{"compound": "KAlS2", "space_group": "C2", "method": "r²SCAN", "static permittivity": 7.2}
{"compound": "CdRb₃H₅", "space_group": "No. 140", "system": "ε_biax = +1.6% in the (001) plane", "method": "r²SCAN", "static permittivity": 8.8}
{"compound": "Pb₂AlLiO₆", "space_group": "No. 146", "method": "r²SCAN", "static permittivity": 15.4}
{"compound": "ordered Ba₀.₅Sr₀.₅ScS₃", "space_group": "No. 8", "method": "GGA-PBEsol", "static permittivity": 15.7}
{"compound": "AlNbO4", "space_group": "F-43m", "system": "at 4 GPa", "experiment": "AlNbO4 (C2/m) at ambient pressure: static permittivity 12 (ceramic, microwave frequency)", "method": "r²SCAN", "static permittivity": 3.8}
{"compound": "ordered Mg₀.₂₅Zn₀.₇₅S₀.₅Se₀.₅", "space_group": "No. 6", "method": "r²SCAN", "static permittivity": 8.6}
{"compound": "TaNO", "space_group": "C2/m", "system": "-3% uniaxial strain along [001]", "method": "GGA-PBEsol", "static permittivity": 39.7}
{"compound": "CsO", "space_group": "No. 64", "system": "+1.5% [010] uniaxial strain", "method": "GAM", "static permittivity": 9.5}
{"compound": "La₂SrTe₂F₄", "space_group": "No. 139", "method": "r²SCAN", "remark": "doubtful", "static permittivity": 15.5}
{"compound": "ZrK₂H₆", "space_group": "No. 189", "method": "GGA-PBEsol", "static permittivity": 7.4}
{"compound": "VBiO₄", "space_group": "No. 5", "experiment": "VBiO4 (C2/c): static permittivity 68 (ceramic, microwave frequency)", "method": "r²SCAN", "static permittivity": 17.2}
{"compound": "BGaAlP3", "space_group": "P3m1", "method": "GGA-PBEsol", "remark": "doubtful", "static permittivity": 11.6}
{"compound": "TeSeO₆", "space_group": "No. 148", "system": "uniaxial strain ∥ [0001]: +2.4%, transverse dimensions constant", "method": "GGA-PBEsol", "remark": "doubtful", "static permittivity": 21.4}
{"compound": "R-Nb2O5", "space_group": "C2/m", "system": "-2% uniaxial strain along [001]", "experiment": "unstrained Nb2O5 (amorphous): static permittivity 40", "method": "r²SCAN", "static permittivity": 34.6}
{"compound": "two-layer pseudowollastonite (CaSiO₃)", "system": "ε_biax = -1% in the (001) plane", "experiment": "unstrained CaSiO3 (α, C2/c): static permittivity 6.82 (ceramic, microwave frequency)", "method": "r²SCAN", "static permittivity": 8.9}
{"compound": "BaSr2ZnSi2O8", "space_group": "P-3m1", "system": "-2.25% biaxial strain in the (11-20) plane", "method": "GGA-PBEsol", "static permittivity": 23.2}
{"compound": "Ti₃La₄O₁₂", "space_group": "No. 148", "system": "ε_biax = -1.2% in the (11-20) plane", "method": "GGA-PBEsol", "static permittivity": 51.0}
{"compound": "SrNaTeI", "space_group": "No. 160", "method": "GGA-PBEsol", "static permittivity": 9.2}
{"compound": "NaLi2BiBr6", "space_group": "R-3", "system": "+2.25% biaxial strain in the (0001) plane, other dimensions held", "method": "r²SCAN", "static permittivity": 13.5}
{"compound": "Mg₃BeTe₃S", "space_group": "No. 8", "method": "GGA-PBEsol", "static permittivity": 8.2}
{"compound": "Sn₃CaSrO₈", "space_group": "No. 8", "method": "r2SCAN+D3(BJ)-ATM", "static permittivity": 8.9}
{"compound": "VCsOBr₃Cl", "space_group": "No. 1", "method": "r²SCAN", "remark": "doubtful", "static permittivity": 6.4}
{"compound": "In₂Zn₂MgO₆", "space_group": "No. 160", "system": "ε_biax = +1% in the (11-20) plane", "method": "r²SCAN", "static permittivity": 12.2}
{"compound": "CdZnTe2", "space_group": "I-42d", "method": "r²SCAN", "static permittivity": 10.8}
{"compound": "In₄Ca₂SO₇", "space_group": "No. 160", "method": "GGA-PBEsol", "static permittivity": 12.1}
{"compound": "Cs₃SbTe₃", "space_group": "No. 160", "method": "GGA-PBEsol", "remark": "doubtful", "static permittivity": 8.9}
{"compound": "ordered RbLaS₀.₅Se₁.₅", "space_group": "No. 156", "method": "GGA-PBEsol", "static permittivity": 12.5}
{"compound": "Li2InGaSe4", "space_group": "I-4", "system": "+2% uniaxial strain along [001]", "method": "GGA-PBEsol", "static permittivity": 9.0}
{"compound": "NaZnSeH", "space_group": "R-3m", "system": "+0.75% biaxial strain in the (11-20) plane", "method": "GGA-PBEsol", "static permittivity": 10.6}
{"compound": "BiNa₂LiBr₆", "space_group": "No. 146", "method": "GGA-PBEsol", "static permittivity": 8.4}
{"compound": "ordered Sr₀.₅Ca₀.₅SnO₃", "space_group": "No. 26", "method": "GGA-PBEsol", "static permittivity": 17.7}
{"compound": "Bi₂S₃", "space_group": "No. 167", "experiment": "Bi2S3 (Pnma): static permittivity 100 (single crystal)", "method": "GGA-PBEsol", "static permittivity": 65.1}